HSE gives Ga1 In1 K2 Te4 (space group #82) (I-4 site ordering, fraction of unlike pairs = 33%) (remark: doubtful: the cells may differ in a second way, such as a distortion that only some of them made, so their differences needn't come from the stated change) an energy difference ΔE with respect to the I-4 arrangement having 100% dissimilar-atom pairs of 0.245 meV per atom. optB88-vdW gives Cd1 Ge1 Rb2 Se4 (space group #82) (I-4 site ordering, fraction of unlike pairs = 33%) (remark: doubtful: it includes the strain energy of another functional's geometry) an energy difference ΔE with respect to the I-4 arrangement having 100% dissimilar-atom pairs of 104.2 meV per atom. GGA-PBEsol predicts that Ag1 As1 Ca1 S4 (space group #5) (remark: doubtful: the cells may differ in a second way, such as a distortion that only some of them made, so their differences needn't come from the stated change) has an energy difference ΔE with respect to the I-4 arrangement having 100% dissimilar-atom pairs of -25.76 meV per atom. HSE gives Ag1 Al1 Ge1 O4 (space group #82) (I-4 site ordering, fraction of unlike pairs = 33%) an energy difference ΔE with respect to the I-4 arrangement having 100% dissimilar-atom pairs of 55.88 meV per atom. HSE12s gives Ag1 Be1 Na1 Se4 Si1 (space group #5) (remark: doubtful: it includes the strain energy of another functional's geometry) an energy difference ΔE with respect to the I-4 arrangement having 100% dissimilar-atom pairs of 36.13 meV per atom. WC gives LiBGeS4 (space group C2) (remark: doubtful: it includes the strain energy of another functional's geometry) an energy difference ΔE with respect to the I-4 arrangement having 100% dissimilar-atom pairs of 126.8 meV per atom. GGA-PBEsol predicts that Cd1 K1 Na1 S4 Sn1 (space group #5) (remark: doubtful: the cells may differ in a second way, such as a distortion that only some of them made, so their differences needn't come from the stated change) has an energy difference ΔE with respect to the I-4 arrangement having 100% dissimilar-atom pairs of 64.72 meV per atom.